Calculated properties

PET-OMAD-S (machine-learned potential) run on arsenic pentaselenide (space group Fdd2) finished: arithmetic mean of the Voigt and Reuss shear moduli = 6.08 GPa, isotropic Young's modulus in the Voigt–Reuss–Hill (VRH) scheme = 13.63 GPa, VRH Poisson's ratio = 0.120, polycrystalline longitudinal elastic wave velocity v_l = 1.778 km s⁻¹, isotropic aggregate V_S = 1.168 km s⁻¹, θ_D from elastic constants = 124.0 K
DFT (PBEsol) run on Au4FP (space group P-43m) finished: lowest Γ-point phonon frequency excluding acoustic modes (imaginary reported as negative) = -25.17 cm-1
WC run on Bi2Fe2LiNa (space group P4mm) finished: N(E) within ~0.2 eV of E_F = 0.377 states/eV per atom, maximum local spin moment = 2.409 μB
DFT (r2SCAN) run on GaInSc2Se6 (space group R3), (0001) biaxial strain, ε = +3% finished: a = 6.971 angstrom, lattice parameter c = 17.79 angstrom, calculated density = 4.978 g/cm^3, mean nearest-neighbour distance = 2.647 angstrom, minimum first-shell distance around In = 2.695 angstrom, longest In bond length in the first coordination shell = 2.948 angstrom
DFT (PBEsol) run on AlInN3Y (space group P21) finished: calculated density = 5.345 g/cm^3, mean nearest-neighbour distance = 1.997 angstrom, a = 6.045 angstrom, lattice parameter b = 5.329 angstrom, lattice parameter c = 6.055 angstrom, β (conventional cell) = 119.7 °
PET-OMAD-S (machine-learned potential) run on AsIn3PSb (space group P3m1) finished: lowest Γ-point phonon frequency excluding acoustic modes (imaginary reported as negative) = 33.40 cm-1
HSE03 run on GaInSe2, free-standing 2D crystal, +3.2% uniaxial strain along the shortest lattice vector finished: calculated smallest valence-to-conduction band gap at the same k-point = 1.879 eV
DFT (PBEsol) run on NbRu (space group P4/mmm), at 6 GPa finished: lowest Γ-point phonon frequency excluding acoustic modes (imaginary reported as negative) = 148.7 cm-1
DFT (r2SCAN) run on GeLi4O8SiZn2 (space group Pm) finished: effective mass of electrons = 0.43 m_0
optB88-vdW run on L12 NbRu3, at a pressure of 10 GPa finished: lowest Γ-point phonon frequency excluding acoustic modes (imaginary reported as negative) = 144.6 cm-1
DFT (PBEsol) run on Fe2Hf (space group Fd-3m), FM finished: magnetic moment = 1.01 μB/atom; vs experiment: Fe2Hf (MgCu2 type, Fd-3m): saturation moment per atom = 0.973 μB
DFT (PBE) run on C3Nb2Ta (space group Amm2), in the TaNb2N3 lattice finished: N(E) within ~0.2 eV of E_F = 0.737 states/eV per atom